Calculated properties

PET-OMAD-S (machine-learned potential) gives Zn3CdS3Te (P3m1, #156) (remark: without LO-TO splitting) a highest-frequency Γ mode without LO–TO splitting of 331 1/cm.
SevenNet-l3i5 (machine-learned potential) gives TiZrHf2Se8 (I-4, #82) (remark: without LO-TO splitting) a highest-frequency Γ mode without LO–TO splitting of 262 1/cm.